Computed values

[r2SCAN on r2SCAN+rVV10 geometries] amorphous SiO2 with 2.1 OSiMe3 and 2.1 OH per nm², surface O atom (bonded to H and Si, and to Hf of the adsorbate; donating an H bond to O; 3.8 Å below the adsorbate-free surface's top heavy atom) beside reacted Hf(OMe)4 (turned into C4H13HfO4 (with H from the slab, on O)), coverage 0.69 per nm² (remark: one small patch, and a learned potential made the glass; the surface is metastable, as it has a lower form; other products may be lower): Bader charge of O (ground state) = -1.47 e, Bader charge of O (with the core hole, counting its charge) = -0.88 e